Formula	System	Method	Remark	Free-surface segregation energy from a substitutional site in bulk CoSi (negative if bound), solute on the CoSi fracture surface [eV]
substitutional Cu on Co sites at the CoSi(001)/TiN(111) interface (B20 CoSi, Ti-terminated TiN)	one solute atom per 1.15 nm², with TiN strained 1.5% and -2.4% to fit a 6:15 surface-cell match at 0° rotation	r2SCAN	not checked against measurements; an idealized interface, with no sites tried inside the TiN; the host has moments that may be an artifact; the interface was relaxed in a higher electronic state; the conductor would break within itself first	-0.91